Compound; Symmetry; Theory; Result
BaF5Ni; P4/mmm; r2SCAN+U; calculated direct band gap 1.62 eV
SrCa2P2; P-3m1; LAK; calculated band-gap energy 2.3 eV
Li2Se3Si; Cmc21; r2SCAN+rVV10; heat of formation -1.0 eV per atom
FeMn4Sb5; P63/mmc; r²SCAN; "largest atom-resolved magnetic moment 3.91 μ_B; net magnetization 0.98 T; abs((N_↑ − N_↓)/(N_↑ + N_↓)) at E_F 31 %; energy of the lowest non-ferromagnetic order relative to the ferromagnetic state 28 meV per magnetic atom"